First-principles data

At the DFT (r2SCAN) level, a (310)-oriented AlBaGaS$_{4}$ surface in P4/nbm, tetragonal shows an E$_{surf}$ of 0.42 J/m². According to r2SCAN+rVV10, Al$_{2}$I$_{8}$Sn in C2/m, monoclinic has an enthalpy of formation of -0.68 eV/atom. According to G₀W₀@r2SCAN, Cd3BeTe4 in P-43m has a calculated smallest vertical QP gap minus fundamental QP gap (G₀W₀ without e–h interaction) of 0.00 eV. According to DFT (r2SCAN), Bi$_{7}$Ga$_{16}$S$_{32}$W in I4, tetragonal has an enthalpy of formation of -0.68 eV/atom. According to RPBE, a (110)-oriented B2 CoTi surface has a ΔE$_{ads}$ of undissociated H$_{2}$O at the RPBE level of -0.59 eV. At the DFT (r2SCAN) level, Ti2Cr2C3 in R-3m shows a compression modulus of 161 GPa. According to DFT (r2SCAN), MnOs$_{3}$ in Pmmm, orthorhombic has a site magnetic moment (max.) of 3.10 Bohr magnetons, a saturation magnetisation μ_0M_s of 0.00 T, an abs(P(E$_{F}$)) of 0.00 % and a ferromagnetic stabilization energy relative to the lowest competing magnetic order of -204 meV per magnetic atom. At the DFT (r2SCAN) level, the (101) surface of ScIr2In in P4/mmm shows an E$_{vac}$ − E$_{F}$ of 4.21 eV. According to r2SCAN+U, the (201) surface of Ni2GaO2(BO3) in Pbam (remark: may be polar) has an E$_{surf}$ of 1.34 J/m². According to r2SCAN+rVV10, Ta2Nb5 in I4/mmm (remark: 54% if the elements aren't told apart) has a fraction of the Wulff shape covered by the predominant {hkl} family of 36.3 %. At the r2SCAN+U level, a (100)-oriented Gd$_{2}$Ni$_{2}$O$_{5}$ surface in Ima2, orthorhombic (remark: perhaps lowered by a distortion) shows an E$_{surf}$ of 1.10 J/m². At the r2SCAN+rVV10 level, a (10$\bar{1}$)-oriented Bi$_{3}$S$_{6}$Te surface in P2$_{1}$/m, monoclinic shows an E$_{vac}$ − E$_{F}$ of 5.32 eV. According to hybrid DFT (HSE06), CeO$_{8}$Sn$_{3}$ in Immm, orthorhombic has an enthalpy of formation of -2.03 eV/atom. At the DFT (r2SCAN) level, the (10-12) surface of wurtsalt ZnZrN2 in P3m1 shows an E$_{surf}$ of 1.42 J/m². According to DFT (r2SCAN), a (100)-oriented Al$_{4}$LaMg$_{8}$ surface in I4/mmm, tetragonal has an E$_{surf}$ of 0.79 J/m². At the DFT (r2SCAN) level, Al$_{3}$Ga$_{2}$O$_{8}$ in C2/m, monoclinic shows a modulus of elasticity in shear of 86 GPa and an elastic modulus (E) of 225 GPa. At the DFT (PBEsol) level, MgCu2-type Al$_{2}$Sc shows a modulus of elasticity in shear of 75 GPa and an elastic modulus (E) of 177 GPa. According to r2SCAN+U, As$_{7}$Cu$_{20}$NO$_{40}$ in P1, triclinic has a D$_{calc}$ of 5.24 g cm⁻³ and an energy relative to competing phases of 47 meV atom⁻¹. According to r2SCAN+rVV10, BaZnOTe in Cmcm (remark: no self-trapped carrier was found) has an E$_{ST}$ (hole) of 0.00 eV. According to DFT (r2SCAN), MgPbPd$_{6}$ in P4/mmm, tetragonal has a modulus of elasticity in shear of 40 GPa and an elastic modulus (E) of 109 GPa. At the RPBE level, the (120) surface of ZrTiSi2 in Pmn21 (slab: large) shows an oxygen adsorption energy calculated with the RPBE functional of -1.29 eV. At the r2SCAN+rVV10 level, the (101) surface of La16Pd15SnSb32 in I-42m shows an E$_{surf}$ of 0.96 J/m². According to DFT (r2SCAN), ClCs$_{3}$O in Pnma, orthorhombic has a D$_{calc}$ of 4.30 g cm⁻³, an energy relative to competing phases of -11 meV atom⁻¹ and a cohesive energy of the solid of 2.82 eV/atom. According to HSE06 with spin-orbit coupling, AgCuHgSe$_{4}$Si in I$\bar{4}$, tetragonal has a calculated band gap of 0.79 eV.